Calculated properties

1. 27R-SiC, conduction electrons: HSE06 with spin–orbit coupling S (600 K, doping 1e+18 cm⁻³) -562 μV K⁻¹, S (600 K, doping 1e+19 cm⁻³) -364 μV K⁻¹, S (600 K, doping 1e+20 cm⁻³) -172 μV K⁻¹, S (600 K, doping 1e+21 cm⁻³) -59 μV K⁻¹
2. ordered Hg₀.₅Cd₀.₅At₂ (P4̄m2): r2SCAN+rVV10 principal EFG component Vzz at the Hg site -4.29 ×10²¹ V/m², EFG asymmetry (Hg) 0.00, abs(CQ) for Hg 40.1 MHz, highest NQR transition frequency for Hg 20.1 MHz
3. Ni5Pt6Zn (Immm): r2SCAN with spin–orbit coupling MAE/V 1.49 MJ/m³, magnetocrystalline energy 0.30 meV per magnetic atom, anisotropy field Ba 8.0 T, dimensionless magnetic hardness (κ) 2.93, theoretical maximum energy product 44 kJ/m³
4. η-TiNi3 (P63/mmc), holes: r2SCAN with spin–orbit coupling (remark: The undoped crystal's own electrons and holes change the coefficient by 10 μV/K or more up to 10²¹ per cm³ at 300 K, up to 10²¹ at 600 K and up to 10²¹ at 900 K, and the second set's often at heavier doping and lower temperature too. Those values, of which some even have their sign reversed, hang on the overlap, and on giving electrons and holes the same relaxation time) S (900 K, doping 1e+18 cm⁻³) 9 μV K⁻¹, S (900 K, doping 1e+19 cm⁻³) 9 μV K⁻¹, S (900 K, doping 1e+20 cm⁻³) 10 μV K⁻¹, S (900 K, doping 1e+21 cm⁻³) 17 μV K⁻¹